Simulation summary

Crystal	System	Functional	Remark	log10 of the forward rate coefficient in s⁻¹ at 200 °C	log10 of the forward rate coefficient in s⁻¹ at 300 °C	log10 of the forward rate coefficient in s⁻¹ at 400 °C	log10 of the backward rate constant in site⁻¹ s⁻¹ at 300 °C and unit coverages
Al(acac)(CH3)* = Al(CH3)* + acac* over Rh(100)	acac: acetylacetonate	harmonic transition-state theory on rev-vdW-DF2	this method missed its lab check on barriers	1.5	3.6	5.1	7.7
the reaction CHCHCHCHCCH2C* → CHCCHCHCCH2C* + H* on Ir(100)	-	harmonic transition-state theory on r²SCAN+rVV10//rev-vdW-DF2	the same calculation in rev-vdW-DF2 missed its lab check on barriers	11.3	11.6	11.8	5.1